Calculated properties

Q: What does r2SCAN+U give for FeScF5 (space group P21/c)?
A: The pressure coefficient of the band gap dE_g/dP is -5.2 meV/GPa, the calculated ∂E_g/∂(ln V) is 0.18 eV, the d(log moment)/d(log volume) is 0.01 and the modulus of hydrostatic compression is 35.2 GPa.

Q: What does r2SCAN+rVV10 give for La5IrS4 (space group I4/mmm)?
A: The spectral position of the reflectivity minimum is 570 nm and the dip reflectivity R_dip is 24 %.

Task: estimate the r²SCAN result for CsKPaF6 (space group P-31c).
Answer: mean atomic volume 25.0 Å^3/atom

Q: What does r²SCAN give for Sc4TaN5 (space group Immm) (remark: metallic, and in good metals electrons carry most of the heat)?
A: The electronic thermal conductivity from the Wiedemann–Franz law at room temperature is 16 W m-1 K-1, the Pugh's ratio B/G is 1.32, the speed of longitudinal sound waves is 8.68 km/s, the transverse sound velocity is 5.33 km/s, the mean sound velocity v_m is 5.88 km/s, the Debye temperature is 786 K and the amorphous limit of the lattice thermal conductivity is 2.2 W m-1 K-1.

Task: estimate the r²SCAN result for Hf4In5Ga2 (space group P2/m).
Answer: Drude plasma frequency 2.61 eV, rms Fermi velocity ⟨v_F²⟩^(1/2) 4.03 ×10⁵ m/s, bulk resistivity × electron mean free path 31.8 ×10⁻¹⁶ Ω m², lowest plasma frequency ω_p 1.69 eV, maximum plasma energy ħω_p 3.52 eV and ρλ product along the best axis 21.0 ×10⁻¹⁶ Ω m²

Q: What does r2SCAN+U give for graftonite-type Fe3(PO4)2?
A: The d(log moment)/d(log volume) is 0.05 and the modulus of hydrostatic compression is 85.3 GPa.

Q: What does r2SCAN shifted to the HSE06 gap give for K3PO3Se (space group P21/m)?
A: The index of refraction at 589 nm for light polarized 47° from the c-axis is 1.69, the refractive index along the b axis at 589 nm is 1.70 and the refractive index at 589 nm in a direction 33° from the a axis is 1.82.

Task: estimate the r²SCAN result for CoZnGa4 (space group Ibam).
Answer: ρλ product along the least favorable axis 32.2 ×10⁻¹⁶ Ω m²